First-principles data

- pyrochlore Y2Mn2O7, ferromagnetic order: PBE+U maximum atom-resolved spin moment 3.093 Bohr magnetons
- InAlO3 (#194), at a pressure of 3 GPa: GGA-PBE lattice parameter along the a axis 3.269 angstrom, c-axis lattice parameter 11.97 angstrom, crystal density 5.692 g/cc, nearest-neighbor distance averaged over all atoms 1.948 angstrom, minimum first-shell coordination distance d_min of In 2.186 angstrom, distance from In to its farthest first-shell neighbor 2.186 angstrom
- InGaPSb (R3m): DFT-LDA density of states N(E) averaged over approximately EF ± 0.2 eV 0.165 states/eV per atom, average Fermi velocity 3.701 10⁵ m/s
- HfSnSi2O8 (#119): MACE-MPA-0 (machine-learned potential) E_f -2.79 eV atom⁻¹